Simulation summary

crystal	symmetry	case	theory	remark	result
α-trisilicon tetranitride	-	point defect C_N (site 2 of 4), 1 in 16	revTPSS	doubtful	total magnetization of the cell 0.996 Bohr magnetons
Sc3AlIn2N6	P31m	point defect Vac_Sc⁰, 36-atom cell	RPBE	-	total magnetization of the cell 3.001 Bohr magnetons; largest single-site spin moment (m_max) 0.481 Bohr magnetons
ordered Mg0.5Cd0.25Hg0.25Te	P1	point defect Vac_Hg⁰, 32-atom cell	PBE+D3(BJ)	doubtful	total magnetization of the cell 0.198 Bohr magnetons; largest single-site spin moment (m_max) 0.062 Bohr magnetons
LiNbO3-type ScFeO3	-	point defect Fe_Sc⁰, 40-atom cell	PBE	-	total magnetization of the cell 5 Bohr magnetons; largest single-site spin moment (m_max) 3.784 Bohr magnetons
GeSi11	Pmm2	point defect Vac_Si⁰ (site 6 of 7), 24-atom cell	HSEsol	doubtful	total magnetization of the cell 0.499 Bohr magnetons; largest single-site spin moment (m_max) 0.080 Bohr magnetons
ordered MoS0.75SeTe0.25	P3m1	point defect Vac_S⁰ (site 1 of 3), 48-atom cell	r²SCAN+rVV10	doubtful	total magnetization of the cell 0.148 Bohr magnetons; largest single-site spin moment (m_max) 0.042 Bohr magnetons
ordered Ge2.5Si0.5N4	Pm	point defect Vac_Ge⁰ (site 3 of 5), 28-atom cell	r2SCAN	-	total magnetization of the cell 4 Bohr magnetons; largest single-site spin moment (m_max) 0.689 Bohr magnetons
Ba2NaAgCu2O4	P-1	neutral Ag-on-Ba antisite, 30-atom cell	r2SCAN	-	total magnetization of the cell 0.998 Bohr magnetons; largest single-site spin moment (m_max) 0.183 Bohr magnetons